triclinic ordered Sn0.125Ge0.125Si0.75 (#1), P1 site ordering, fraction of unlike pairs = 56% by PET-OMat-S (machine-learned potential) -> enthalpy of formation 0.1 eV/atom
tetragonal Sr6CN2Te (#123) by r2SCAN -> enthalpy of formation -0.5 eV/atom
tetragonal HgSnS2 (#99) by rev-vdW-DF2 -> enthalpy of formation -0.2 eV/atom
L10 CoPd, FM by PBEsol (remark: doubtful: it includes the strain energy of another functional's geometry) -> enthalpy of formation 0.1 eV/atom